First-principles data

When Mg diffusion along the coincidence interface of Mo(001) with TiN(001) (surface cell ratio 8:9, misorientation 45°, ε1 = -0.7% and ε2 = -0.7% in TiN) is calculated with RPBE (remark: the same calculation in r2SCAN missed its lab check; an idealized interface), the diffusion barrier of the Mg_MoV_Mo pair along [010] is 1.68 eV, the diffusion barrier of the Mg_MoV_Mo pair along [-100] is 1.68 eV, the migration activation energy Em of interstitial(cy) Mg parallel to [010] is 1.72 eV and the migration activation energy Em of interstitial(cy) Mg parallel to [-100] is 1.72 eV.